Calculated properties

compound	symmetry	case	theory	remark	mean electron effective mass [m_e]
In2Si2O7	C2/m	-	AM05	-	0.35
ScGe2SbS5	P3m1	-	rev-vdW-DF2	doubtful	0.77
Ge2SbScTe5	P3m1	-	rev-vdW-DF2	doubtful	0.55
ordered Ga0.5Al0.5P0.75As0.25	Pm	-	rSCAN	-	0.37
ordered ZnSn0.5Ge0.5O3	R3	+0.75% isotropic strain within the (0001) plane	PBEsol	-	0.20
Ga2Sc2SiO8	C2/m	-	PBEsol	-	0.46
Hf3ZrO8	P-42m	+1% biaxial strain in the (001) plane	PBE	-	0.91
MnSbS3	R-3	-0.8% isotropic strain within the (0001) plane	vdW-DF-C09	doubtful: the gap is so narrow that the bands may be inverted	0.80
PbGeO2	Cm	at 2 GPa	rev-vdW-DF2	-	0.43
GaAl3P4	Cc	-	PBEsol	doubtful	0.33
Zn3SeTe2	P3m1	-	PBEsol	-	0.09
ZnAg2C4N4S4	C2/c	-0.75% [100] uniaxial strain	PBEsol	-	1.21
ordered Sn0.5Ge0.5Se	Pmn2_1	+1.6% biaxial (010) strain at constant perpendicular cell length	SCAN	-	0.29
GaSc2N3	P-3m1	+1.2% isotropic strain within the (0001) plane	r2SCAN	-	0.43
PbSnI4	R-3m	-	rev-vdW-DF2	-	0.33
Nb2Pb4O9	P-3m1	8 GPa	r2SCAN	-	0.59
ordered Ge1.5Si1.5N4	Pm	+1.2% isotropic strain within the (100) plane	PBE	-	0.35
Ge4SSe2Te	Pm	-	LDA	doubtful	0.24
Mg3Se2Te	P63mc	-	PBEsol	-	0.19
HfSn2S6	P-3m1	-	RPBE	-	0.54
Cs2Mg2SbBi	P4mm	-	PBEsol+D3	-	0.29
ordered Sn1.5Ge0.5SiN4	Pm	+0.8% isotropic strain within the (010) plane	PBE	-	0.22
WNa3N3	Cc	+0.5% isotropic strain within the (010) plane	r2SCAN	-	0.77
Ti3SiO8	P2/m	-3.6% biaxial (001) strain at constant perpendicular cell length	PBEsol	doubtful	1.03